Within r2SCAN+rVV10, iPrOH adsorbed on α-cristobalite SiO2(101) with 4.9 F per nm² (coverage 0.61 per nm², intact) (remark: not checked against measurements) is found to have a ΔE_ads (negative means binding) of -0.54 eV.
Within HSE06, interstitial oxygen near the interface between amorphous La2O3 and the underlying amorphous SiO2 (4.4 Å into the amorphous La2O3 from interface 1, bonded to 2 La + 1 Si at charge +2, bonded to 2 La + 1 Si at charge -2) (remark: one site in one model; the defect moves or rebonds away from this site) is found to have a net spin polarization N↑ − N↓ in charge state -1 of 1 μB, an O–Si bond length, the shortest bond of the O atom, in charge state -1 of 1.615 angstrom, an IAO-based partial atomic charge on O at total charge -1 of -0.85 e and a largest atomic Hirshfeld spin population, on O, charge state -1 of 0.58 μB.
(111)-oriented polar orthorhombic HfO2 (space group Pca2_1) between short-circuited (0001)-oriented ruthenium electrodes (6 cation planes thick, hcp Ru strained to fit the film, abrupt single-domain model, polarization counted from cubic fluorite, with 1/2 O added for each outermost cation at its top interface, polarized away from the top interface) was studied in PBEsol on r2SCAN+rVV10 geometries (remark: the same calculation in HSE06 missed its lab check), where its electron barrier Φ_e at the interface with negative bound polarization charge equals 2.32 eV, its electron Schottky barrier height with polarization pointing toward the interface equals 2.03 eV, its hole Schottky barrier height with polarization pointing away from the interface equals 2.01 eV and its hole injection barrier at the electrode to which the polarization points equals 2.30 eV.
Ni_Ga substitutional defect in the Ga core of a 60° full dislocation in GaP (gallium phosphide) (F-43m) (Burgers vector 1/2⟨110⟩, line along ⟨110⟩, glide plane (111), core structure: glide set, with a 5/7 ring and a single period, one defect per 15.4 Å of line) was studied in HSE06 on r2SCAN geometries (remark: not checked against measurements), where its thermodynamically stable defect charge state at the core, midgap Fermi level equals 0.00 e, its stable q (bulk site, E_F − E_V = E_g/2) equals -1 e, its core-site defect level (0/-2) above bulk E_v equals 1.18 eV, its ε(0/-1) − E_VBM in the bulk equals 0.38 eV and its ε(-1/-2) − E_VBM in the bulk equals 1.64 eV.